a free-standing (110) film of 12 cation layers cut from monoclinic (P21/c) Hf0.5Zr0.5O2, Hf and Zr in alternate planes, bare by r2SCAN on r2SCAN+rVV10 geometries (remark: not checked against measurements) => surface energy (mean of both faces) 1.58 J/m², energy relative to the bulk monoclinic (P21/c) phase 313.9 meV per cation, energy of the crystal that it was cut from relative to the bulk monoclinic (P21/c) phase 0.3 meV per cation, magnitude of the difference between its faces' vacuum levels 0.11 eV
Sm-doped, O-deficient tetragonal Hf0.5Zr0.5O2 (P42/nmc) with Sm on 12.5% of cation sites and compensating vacancies on 3.12% of O sites, fully relaxed, single Hf14Zr14Sm4O62 SQS by r2SCAN+rVV10 (remark: the tetragonal cell is distorted, and is tetragonal only on average; nearer to cubic than to tetragonal) => volume per cation site 34.00 Å³
symmetric [1-100] tilt GB on the (11-21) plane in hcp Ti by DFT-r2SCAN (remark: not checked against measurements; r2SCAN puts another bulk phase lower; a lower structure may exist; may depend on the cell's size) => work of separation 3.92 J/m²
amorphous In-Ga-Zn oxide (In:Ga:Zn = 5:1:6), O atom (bonded to 1 In, 1 Ga and 1 Zn; to 1 In, 1 Ga and 2 Zn without the defect; 2.90 Å from the defect) at interstitial H (charge -1; as a hydroxyl; nearest metals Zn at 2.3 Å, Zn at 2.3 Å, Zn at 2.5 Å, In at 2.6 Å and Ga at 2.7 Å) by HSE06 on r2SCAN geometries (remark: such values missed their lab check; a learned potential made the glass; it may ionize in a larger cell; metals trap two of the electrons, and in HSE06 such forms are almost never as stable as charge +1; includes a lasting rearrangement of the glass) => quadrupole coupling C_Q of ¹⁷O 5.36 MHz